cinnabar-type HgSe (space group No. 154), external pressure of 2 GPa | rev-vdW-DF2 | electron effective mass: 1.70 m₀ [observed: HgSe (F-43m) at ambient pressure: electron mass 0.03 m_e (density-of-states)]
orthorhombic PdSiS (space group No. 29) | GLLB-SC | electron effective mass: 0.18 m₀
tetragonal Al2SSe2 (space group No. 109) | GLLB-SC | electron effective mass: 0.46 m₀
orthorhombic BaCaAl4Se4Te4 (space group No. 21) | EV93 | electron effective mass: 0.47 m₀
trigonal Mg2CdZnO4 (space group No. 156), (0001) biaxial strain, ε = +1.2% | HISS | electron effective mass: 0.41 m₀
Cd2Al3GaSe8 (space group C2) | SCAN | electron effective mass: 0.20 m₀
α-rhombohedral B, [11-20] axis strained by +1.6%, remaining dimensions unchanged | HSE03 (remark: doubtful) | electron effective mass: 0.64 m₀ [observed: unstrained B (β-rhombohedral, R-3m): electron mass 4.5 m_e]
triclinic C6H4ClNO2 (space group No. 2), external pressure of 4.5 GPa | HISS | electron effective mass: 0.99 m₀
orthorhombic AgC2N3 (space group No. 62) | mTASK (remark: doubtful) | electron effective mass: 0.77 m₀
tetragonal CaMoO4 (space group No. 88), external pressure of 16 GPa | TASK | electron effective mass: 3.91 m₀
Ga5Al3Se7S (space group P3m1), at 1.5 GPa | mTASK | electron effective mass: 0.63 m₀
tetragonal KAgH3 (space group No. 139) | DFT (r2SCAN) | electron effective mass: 0.15 m₀
SrTa2O6 (space group P4/mmm) | rVV10 (remark: doubtful) | electron effective mass: 0.42 m₀
alpha-USrO4 | DFT (PBEsol) (remark: doubtful: two programs disagree under PBEsol) | electron effective mass: 3.98 m₀
trigonal SiSe2 (space group No. 164) | PBEsol+D3(BJ) | electron effective mass: 0.33 m₀
monoclinic C6Cl2N4S2 (space group No. 14), external pressure of 6 GPa | r²SCAN+D3(BJ) | electron effective mass: 1.21 m₀
tetragonal CdPb4S5 (space group No. 139) | HSEsol | electron effective mass: 0.25 m₀
tetragonal CS2 (space group No. 136), external pressure of 6 GPa | HLE16 | electron effective mass: 1.42 m₀
triclinic C6H16O14 (space group No. 2), external pressure of 1 GPa | r²SCAN+D3(BJ) | electron effective mass: 0.67 m₀
tetragonal Sn3SiO8 (space group No. 121) | AM05 | electron effective mass: 0.19 m₀
cubic C12O12Ru4S4 (space group No. 217), external pressure of 3 GPa | hybrid DFT (HSE06) | electron effective mass: 2.29 m₀
trigonal Cd2Mg6S5Te3 (space group No. 156), (0001) biaxial strain, ε = +0.5% | TASK | electron effective mass: 0.40 m₀
monoclinic BaSrBi4O12 (space group No. 12), +1.6% biaxial strain in (001), no Poisson relaxation | optPBE-vdW | electron effective mass: 0.41 m₀
orthorhombic YSc3In2N6 (space group No. 38), (001) biaxial strain, ε = -2.4% | vdW-DF-cx (remark: doubtful) | electron effective mass: 0.35 m₀
orthorhombic Br3F (space group No. 36), external pressure of 2 GPa | DFT-LDA | electron effective mass: 0.56 m₀
B6P5As (space group Cm), +1.12% shear strain between [001] and [010] | DFT (PBEsol) | electron effective mass: 0.31 m₀
rhombohedral F (space group No. 166), external pressure of 4 GPa | vdW-DF2 | electron effective mass: 1.17 m₀
rhombohedral Ti2PtNiGe2 (space group No. 160) | SCAN | electron effective mass: 2.34 m₀
Ca3Sc3Ge2TaO14 (space group P321) | DFT (r2SCAN) | electron effective mass: 0.59 m₀
BiNbO4 (space group Cmcm) | DFT (r2SCAN) | electron effective mass: 0.79 m₀
triclinic C10H2F4O2Se (space group No. 2) | HSE06+D3 | electron effective mass: 1.04 m₀
monoclinic Sr2SiS4 (space group No. 11) | DFT (PBEsol) | electron effective mass: 0.92 m₀